Sr₂Au₄Zn₃Ga (space group No. 115) was studied in r2SCAN, where its dNN(Au–Zn) equals 2.56 Å, its dNN(Au–Ga) equals 2.62 Å and its dNN(Sr–Au) equals 3.39 Å. SrMg₁₀Zn₂ (space group No. 69) was studied in r2SCAN, where its dNN(Mg–Zn) equals 2.85 Å, its shortest Mg–Mg distance equals 2.88 Å and its dNN(Sr–Mg) equals 3.57 Å.